First-principles data

Q: What does PBEsol give for a sheet of WTe2 (two layers, parallel, Te over a hollow) (remark: doubtful)?
A: The VBM depth below vacuum is 4.72 eV.

Task: estimate the MACE-MPA-0 (machine-learned potential) result for NiCoSi2Ge2 in #166 (2/2 superlattice).
Answer: volume 14.4 Å³/atom

Task: estimate the PBE result for IrAlMo6 in #200 (1/1 superlattice).
Answer: ΔE_f -0.17 eV/atom

Q: What does LDA give for a 2D sheet of VS2 (vanadium disulfide) (two monolayers stacked with a 180° twist, sulfur over hollow sites)?
A: The magnetic moment per atom is 0.00 μB per atom.

Task: estimate the BLYP result for In2Al2As2BiSb in #25 (2/2 superlattice).
Answer: calculated energy band gap 0.00 eV

Q: What does TPSS give for PbSiGe2 in #160?
A: The DOS within ~0.4 eV of E_F is 0.161 states/eV per atom.

Task: estimate the PBE result for Ta2NbVC2 in P3m1 (2 + 2 superlattice).
Answer: volume 13.3 Å³/atom

Task: estimate the r2SCAN+rVV10 result for a 2D sheet of MoS2 (molybdenum disulfide).
Answer: VBM depth below vacuum 6.14 eV

Task: estimate the rev-vdW-DF2 result for MoWSe2S2 in #187 (2/2 superlattice) (remark: doubtful: it includes the strain energy of another functional's geometry).
Answer: ΔE_f -0.81 eV/atom

Q: What does MACE-MPA-0 (machine-learned potential) give for GaScCu2O4 in #187 (2/2 superlattice)?
A: The ΔE_f is -1.97 eV/atom.

Q: What does HSEsol give for a 2D sheet of MoSTe (remark: doubtful)?
A: The VBM depth below vacuum is 4.91 eV.

Q: What does PBEsol give for SnTiO4 in #65 (1/1 superlattice)?
A: The volume is 11.3 Å³/atom.

Task: estimate the PET-OMAD-S (machine-learned potential) result for CuGaSeS in I212121 (1 + 1 superlattice).
Answer: volume 19.8 Å³/atom

Task: estimate the PET-MAD-S 1.6 (machine-learned potential) result for Cd2Cs2Br3Cl3 in #166 (1/1 superlattice).
Answer: volume 31.4 Å³/atom

Q: What does SevenNet-l3i5+D3(BJ) (machine-learned potential) give for a 2D sheet of Sb2SeTe2 (2L, parallel, top-layer Te over bottom-layer Sb)?
A: The binding energy per unit area between the two layers is 0.335 J m-2.

Q: What does HSE06@PBE give for a 2D sheet of Bi2Te3 (bismuth telluride) (180°-twisted bilayer, Te-on-Bi stacking) (remark: doubtful)?
A: The VBM depth below vacuum is 5.11 eV.